{"compound": "LaFe2C2", "space_group": "No. 70", "method": "hybrid DFT (HSE06)", "theoretical band gap [eV]": 0.00}
{"compound": "FeB2", "system": "(10-10) film, about 10 Å thick, with Ru for the outermost Fe", "method": "PBEsol+DMFT", "theoretical band gap [eV]": 0.00}
{"compound": "Nb5Ru(110) surface", "space_group": "No. 123", "system": "t_film = 4.5 Å", "method": "hybrid DFT (HSE06)", "theoretical band gap [eV]": 0.00}
{"compound": "Cs2Ga2As2O", "system": "(110) film, about 8 Å thick (on the ordered crystal's own axes)", "method": "HISS", "theoretical band gap [eV]": 2.23}
{"compound": "NbIr2Cu(100) surface", "space_group": "No. 139", "system": "t_film = 5.9 Å", "method": "hybrid DFT (HSE06)", "theoretical band gap [eV]": 0.00}
{"compound": "SrNi2F6", "space_group": "C2/m", "method": "hybrid DFT (HSE06)", "theoretical band gap [eV]": 6.36}
{"compound": "Sc4IrCu2Al(10-10) surface", "space_group": "No. 166", "system": "t_film = 4.0 Å", "method": "hybrid DFT (HSE06)", "theoretical band gap [eV]": 0.00}
{"compound": "SrCaNiZn", "space_group": "No. 160", "method": "r2SCAN+rVV10", "theoretical band gap [eV]": 0.00}
{"compound": "LiAgLu2Te4", "space_group": "P2/m", "method": "PBEsol0", "theoretical band gap [eV]": 1.98}
{"compound": "HfTi2Se6", "space_group": "P-31m", "system": "sheet, 2 layers", "method": "HSE06+D3(BJ)", "theoretical band gap [eV]": 0.42}
{"compound": "Zr2SnGe", "space_group": "No. 26", "method": "DFT-PBEsol", "theoretical band gap [eV]": 0.00}
{"compound": "CaLa2Ni4Ga2", "space_group": "C2/m", "system": "(010) surface, 4.1 Å film", "method": "hybrid DFT (HSE06)", "theoretical band gap [eV]": 0.00}
{"compound": "Sc2TiNbGe2", "space_group": "P-4m2", "method": "MS2", "theoretical band gap [eV]": 0.00}
{"compound": "LiP (lithium monophosphide)", "space_group": "No. 14", "system": "(010) surface, t_film = 4.9 Å", "method": "hybrid DFT (HSE06)", "theoretical band gap [eV]": 0.41}
{"compound": "AlB2P2As", "system": "(100) film, thickness t ≈ 9 Å (ordered-cell indices)", "method": "HISS", "remark": "doubtful: the gap is so narrow that the bands may be crossed or inverted", "theoretical band gap [eV]": 0.12}
{"compound": "Co2PtNiAl2(110) surface", "space_group": "No. 99", "system": "t_film = 5.9 Å", "method": "vdW-DF2", "theoretical band gap [eV]": 0.00}